First-principles data

| Compound | Space group | System | Method | Remark | Result |
|---|---|---|---|---|---|
| clean (10-10) surface of β-Si<sub>3</sub>N<sub>4</sub> | - | reacted HCl (split into Cl (on Si) and H (on N)), coverage 0.76 per nm² | r2SCAN on r2SCAN+rVV10 geometries | other products may be lower | shift of the vacuum level by the adsorbate (relative to the adsorbate-free surface) -0.14 eV |
| cubic InP | F-43m | oxygen on the phosphorus sublattice at the In-core 90° Shockley partial dislocation, Burgers vector 1/6⟨112⟩, line along ⟨110⟩, glide plane (111), core structure: glide set, with the double-period reconstruction, one defect per 16.7 Å of line | r2SCAN meta-GGA | - | distance from O to its nearest atom (at the core, charge +1) 2.25 Å; Löwdin charge of O (at the core, charge +1) -0.72 e; distance of its best site from the core's centre (charge +1) 5.3 Å; excess Voronoi volume of its best site in the clean core (charge +1) -1.9 % |
| reaction TaF<sub>5</sub>* → TaF<sub>4</sub>* + F* on Al-terminated Al<sub>3</sub>Ta(110) precovered with 7.2 CH<sub>3</sub> per nm² | - | 1.4 nm² cell | rev-vdW-DF2 | this method missed its lab check on clean surfaces' barriers; the layer has a lower arrangement that the search missed; the saddle has no imaginary mode on a rigid slab; the layer rearranges into a lower form than its reference; any barrier to entering the layer is left out | energy of the transition state relative to the gas-phase reactant -0.25 eV |
| AlSb | - | substitutional scandium impurity at the aluminum site (Sc<sub>Al</sub>), in the growth that favours it most, with chemical potentials relative to the elements of -2.27 eV for Sc and -0.48 eV for Al | r2SCAN+rVV10 with HSE06 band edges | not checked against measurements | formation energy with Fermi level at valence band top (charge 0) 1.51 eV; formation energy with Fermi level at valence band top (charge -1) 3.34 eV; formation energy with Fermi level in mid gap 1.51 eV |
| cubic Co | Fm-3m | freestanding 2.94-nm-thick (100)-oriented thin film, 17 atomic layers, 300 K, current along [001] | r2SCAN on rescaled PBEsol geometries | not checked against measurements; a lower magnetic state may have been missed | ballistic conductance per width 46.5 G₀/nm; ballistic conductance per cross-sectional area 1.21 ×10¹⁵ S/m²; ratio to the bulk's ballistic conductance per area 0.958; ratio to the bulk's conductivity (at the same constant relaxation time) 0.905; share of the ballistic conductance in the majority spin channel 43 % |
| MgO | - | magnesium vacancy defect complexed with a substitutional scandium impurity at the magnesium site (Vac<sub>Mg</sub>–Sc<sub>Mg</sub>), charge 0, spin 1/2, about Cs symmetry, nucleus: O with 5 Mg at 2.00 to 2.06 Å, 3.06 Å from the atom with the most spin, mean of 2 alike | HSE06 hybrid DFT | HSE06, which gave the structure, may spread the hole too far | isotropic ¹⁷O hyperfine coupling a -3.44 MHz; axial ¹⁷O hyperfine coupling b (A∥ = a + 2b) -5.46 MHz; quadrupole coupling eQVzz/h of ¹⁷O 1.12 MHz; field-gradient asymmetry η 0.45; net spin on the atom (in its Voronoi cell) 0.031 electrons; net s spin on the atom (in its PAW sphere) 0.001 electrons |
| hydroxylated monoclinic ZrO<sub>2</sub>(-111) surface (4.5 bridging OH/nm²) | - | N atom (bonded to 2 H and N; donating an H bond to O) of intact adsorbed N2H4, coverage 0.75 per nm² | HSE06 ΔSCF on r2SCAN+rVV10 geometries | its lab check passed, but had no case like this | core-level N 1s binding energy (from the vacuum level of the adsorbate-free surface, calibrated to one measured line) 405.03 eV |
| MoP | P-6m2 | Os migration by the interstitial mechanism | r2SCAN meta-GGA | not checked against measurements | migration barrier (within the (001) plane) 1.33 eV; migration barrier (in all three dimensions) 1.63 eV; solution energy at the highest saddle (against bulk Os) 8.02 eV |
| amorphous In-Ga oxide (In:Ga = 1:2) | - | Ga atom (bonded to 5 O; 3.33 Å from the defect) at interstitial H (charge +1; as a hydroxyl; nearest metals Ga at 2.4 Å, Ga at 2.5 Å, In at 3.0 Å, Ga at 3.2 Å and Ga at 3.3 Å) | HSE06 on r2SCAN geometries | such values missed their lab check; a learned potential made the glass; includes a lasting rearrangement of the glass | quadrupole coupling C_Q of ⁷¹Ga 17.3 MHz |
| diamond(111), with one H on each top C atom | - | etch step (*C)3CH + H(g) → (*C)2CH2 + *C• (H• breaking the C-C back bond), 0.88 nm² cell | r2SCAN+rVV10 | - | change in the cell's outward dipole (at the transition state, from the surface before the step) -0.06 e Å; change in the cell's outward dipole (with the products adsorbed, from the surface before the step) -0.01 e Å |
| amorphous In-Ga-O with In:Ga = 2:1 | - | Ga atom (bonded to 5 O; 3.17 Å from the defect) at interstitial H (charge -1; as H on metal; nearest metals In at 2.0 Å, In at 2.0 Å, Ga at 3.0 Å, Ga at 3.2 Å and In at 3.5 Å) | HSE06 on r2SCAN geometries | such values missed their lab check; a learned potential made the glass; usually not the lowest form at this charge; includes a lasting rearrangement of the glass; the sign means little, as η is near 1 | quadrupole coupling C_Q of ⁷¹Ga -16.3 MHz |
| initially clean Si(100)-p(2×2) buckled-dimer surface with F at a coverage of 13.5 × 10¹⁴ cm⁻² | - | one impact of a neutral 50 eV Ar atom, incident along the normal, aimed at a point 0.1 Å from the highest Si atom, on a line that passes 1.30 Å from F 0.8 Å above the top and 1.50 Å from F 0.6 Å above the top, slab at 0 K, depths below the host's highest atom, negative above it | r2SCAN molecular dynamics | one trajectory, not a mean | distance from the projectile to its nearest atom (at 0.8 fs) 3.23 Å; distance from the projectile to its nearest atom (at 5 fs) 2.65 Å; distance from the projectile to its nearest atom (at 9.2 fs) 2.12 Å; distance from the projectile to its nearest atom (at 13.6 fs) 1.73 Å; distance from the projectile to its nearest atom (at 19 fs) 1.36 Å; distance from the projectile to its nearest atom (at 20.2 fs) 1.40 Å |